First-principles data

ωB97M-V/C-PCM//B3LYP-D4 run on aqueous cleavage of the Si-Si bond of Si(OH)3-SiH2CH3 (a cluster model of carbon-doped silicon) by OH⁻, 3 further explicit waters, etchant at 1 mol/L, associative path (remark: this method missed its lab check) finished: ΔGRC relative to isolated reactants (T = 25 °C) = -12.2 kJ mol⁻¹, ΔG_TS1 relative to the sum of the isolated reactants (Si–O bond making, T = 25 °C) = 31.3 kJ mol⁻¹, ΔG(INT) vs. separated reactants (adduct, 25 °C) = 17.1 kJ mol⁻¹, G(TS2) − G(separated reactants) for Si–Si cleavage with H transfer at 25 °C = 31.0 kJ mol⁻¹, G(product complex) − G(separated reactants) at 25 °C = -124.7 kJ mol⁻¹